Calculated properties

Within optB88-vdW//r²SCAN+rVV10, dicarbonyl(cyclopentadienyl)(ethyl)ruthenium adsorbed on a full inhibitor layer of butanethiol (bound by BuSH → C4H9S* + ½ H2; 5.6 per nm²), less one molecule per cell, on clean TiN (100) facet (1.78 nm² cell) (remark: not checked against measurements; its electronic state is in doubt; the reference layer relaxed to a lower form) is found to have a molecular adsorption energy (negative if bound) of -0.64 eV.
Dicobalt hexacarbonyl tert-butylacetylene adsorbed on clean (111) facet of Cu (1.48 nm² cell) was studied in RPBE//r²SCAN+rVV10 (remark: not checked against measurements; a lower, reacted state exists; the adsorbed molecule has a nearly broken bond), where its molecular adsorption energy (negative if bound) equals 2.03 eV.
MoCl5 adsorbed on a full inhibitor layer of butylsilane (bound by SiH3(nBu) → SiC4H11* + ½ H2; 4.7 per nm²) on clean (110) facet of W (1.48 nm² cell) was studied in rev-vdW-DF2//r²SCAN+rVV10 (remark: not checked against measurements; the adsorbed precursor is ionized, so this holds only at about one per cell), where its molecular adsorption energy (negative if bound) equals -1.10 eV.
Tetrakis(tert-butoxo)hafnium adsorbed on chlorinated monoclinic HfO2(-111), with 2.3 terminal Cl and 6.9 bridging Cl per nm² (1.31 nm² cell) was studied in optB88-vdW//r²SCAN+rVV10 (remark: not checked against measurements; includes the strain of a crowded layer), where its molecular adsorption energy (negative if bound) equals -1.29 eV.
Tricarbonyl(trimethylenemethane)ruthenium adsorbed on a full inhibitor layer of pinacolborane (bound by HBpin → BC6H12O2* + ½ H2; 2.5 per nm²), less one molecule per cell, on clean (0001) facet of Ru (1.57 nm² cell) was studied in rev-vdW-DF2//r²SCAN+rVV10 (remark: not checked against measurements), where its molecular adsorption energy (negative if bound) equals -3.43 eV.
Within ωB97M-V//r²SCAN+rVV10, HfCl4 adsorbed on a full inhibitor layer of phenylphosphonic acid (bound by PhPO3H2 + OH* → PC6H6O3* + H2O; 3.4 per nm²) on amorphous SiO2 with 4.1 OH per nm² (1.45 nm² cell) (remark: not checked against measurements; includes a rearrangement of the surface; one patch of a glass that a learned potential made; the slab has a lower form) is found to have a molecular adsorption energy (negative if bound) of -1.82 eV.
Within optB88-vdW//r²SCAN+rVV10, Mo(CO)6 adsorbed on NH2/H-terminated Si(100)-(2×1) (one of each per dimer, all NH2 on the same side of the dimer row) (1.18 nm² cell) (remark: not checked against measurements) is found to have a molecular adsorption energy (negative if bound) of -0.62 eV.
WOCl4 adsorbed on a full inhibitor layer of (dimethylamino)trimethylsilane (bound by SiMe3(NMe2) + H* → SiC3H9* + C2H7N; 2.7 per nm²), less one molecule per cell, on amorphous Al2O3 with 7.2 OH per nm² (1.11 nm² cell) was studied in optB88-vdW//r²SCAN+rVV10 (remark: not checked against measurements; one patch of a glass that a learned potential made; the adsorbed precursor has a lower state, perhaps behind a barrier; the slab has a lower form), where its molecular adsorption energy (negative if bound) equals -1.45 eV.